Simulation summary

GeGa2Sb2Te7 [P3m1] / DFT-r2SCAN / DOS within ~0.4 eV of EF: 0.293 states/eV per atom
AuCu2Sn [Pmmn] / DFT-PBEsol / formation energy per atom: -0.06 eV per atom
RhFe4 [R-3m] / DFT-PBEsol (remark: doubtful) / volume: 12.0 Å3/atom
rocksalt ScN [Fm-3m] / DFT-PBEsol / formation energy per atom: -2.12 eV per atom; vs experiment: formation enthalpy = -284.5 kJ/mol (single crystal, 298 K)
TaP [I4_1md], -2.4% axial strain in the [100] direction / DFT-PBEsol / strain energy per atom: 7.815 meV/atom / applied uniaxial stress (σ > 0 for tension): -6.785 GPa
TiNbSi4 [F222], biaxial ε∥ = -1.5%, (001) plane / PET-OMat-S (machine-learned potential) / strain energy per atom: 7.081 meV/atom / mean in-plane normal stress in the tension-positive convention: -5.269 GPa
ordered RuGe0.25Si0.75 [R3] / SevenNet-0 (machine-learned potential) / volume: 13.6 Å3/atom
In2B3N5 [R3m] / PET-OMAD-S (machine-learned potential) / lowest optical phonon frequency at Γ (imaginary shown as negative): 30.23 cm-1
GeSnO3 [Pm-3m] / PET-OMat-S (machine-learned potential) (remark: without LO-TO splitting) / ω_max(Γ): 714 cm-1
Al6PAs3Sb2 [P3m1], at 6 GPa / optB88-vdW (remark: doubtful) / CBM effective mass: 0.18 m₀
CaBe2Ge2-type LaNi2As2, biaxial ε∥ = -2.4%, (001) plane / DFT-PBE / volume: 16.9 Å3/atom
Ga2AlN3 [Immm] / SevenNet-l3i5+D3(BJ) (machine-learned potential) / volume: 9.1 Å3/atom
NbWMoSi6 [Imm2] / DFT-r2SCAN / a: 3.222 Å / b lattice parameter: 7.934 Å / cell parameter along the c axis: 9.708 Å / mass density: 7.244 g/cm3 / mean distance to the closest neighbouring atom: 2.612 Å / shortest center-to-vertex distance in the Nb coordination polyhedron: 2.656 Å
Ge5SiN8 [F-43m], -3% biaxial strain in the (001) plane, other dimensions held / DFT-PBE / mean in-plane normal stress in the tension-positive convention: -18.71 GPa
AlBi2FeO6 [R3], on the lattice of ScBi2FeO6 / DFT-PBEsol / net magnetic moment μ: 0.50 μB/atom
InGa2PSb2 [I-4m2] / DFT (LDA) / volume: 26.7 Å3/atom
InSbSTe2 [R3m] / PET-MAD-S 1.6+D3(BJ) (machine-learned potential) / C11: 30.63 GPa / C12: 70.81 GPa / C13: 17.98 GPa / C33: 39.52 GPa / C44: -2.24 GPa
K2MnCoF6 [P4/mmm], +2.4% uniaxial strain along [100] / PET-OMat-S (machine-learned potential) (remark: not the ground state) / volume: 14.9 Å3/atom
ordered Sc0.5Ga0.5N [P3m1], in the unit cell of ScInN2 / DFT-PBEsol / mean distance to the closest neighbouring atom: 2.071 Å / ⟨dNN⟩ (Ga site, 4-fold coordination): 2.101 Å
ordered Cd0.25Zn0.75Te [Cm], 12 GPa / DFT-PBE (remark: doubtful) / calculated band gap Eg: 0.74 eV
HgGeN2 [P-6m2], in the unit cell of HgSiN2 / DFT (LDA) (remark: doubtful) / DOS at EF: 0.430 states/eV per atom
CdSnO3 [Pnma] / MACE-MPA-0 (machine-learned potential) / volume: 12.5 Å3/atom
CaZnO2 [P3m1] / MACE-MPA-0 (machine-learned potential) (remark: without LO-TO splitting) / ω_max(Γ): 469 cm-1
Rb4Cu3CoF12 [Amm2] / DFT-r2SCAN / calculated Eg sampled on the k-grid (possibly larger than the full-zone gap, set to 0 when less than 0.1 eV): 0.00 eV
ordered Mg3P0.5As1.5 [R-3m] / DFT-r2SCAN / calculated band gap Eg: 1.08 eV
Cu2FeSe3 [P-6m2] / DFT-r2SCAN (remark: not the ground state) / DOS within ~0.4 eV of EF: 0.545 states/eV per atom / spin polarisation of the electronic states near the Fermi level: -53.97 % / largest local spin magnetic moment μ_spin: 3.134 μ_B
CdZnSn2O6 [R3] / RPBE (remark: doubtful: it includes the strain energy of another functional's geometry) / formation energy per atom: -1.26 eV per atom
Sc3Ga2AlN6 [C2/m] / DFT-PBEsol / volume: 10.2 Å3/atom
WSe3 [P4/ncc], -1% biaxial strain in the (001) plane / PBE+D3(BJ) / calculated minimum direct band gap: 0.378 eV
ThSi2 [I4/mmm] / r2SCAN+SOC (remark: doubtful) / DOS within ~0.2 eV of EF: 0.610 states/eV per atom
Al2CS [R3m], +2% axial strain in the [11-20] direction / DFT-PBE / strain energy per atom: 3.642 meV/atom / applied uniaxial stress (σ > 0 for tension): 3.616 GPa
Na2MnP2O7 [Imma] / PBE+U / a: 8.335 Å / b lattice parameter: 13.82 Å / cell parameter along the c axis: 6.604 Å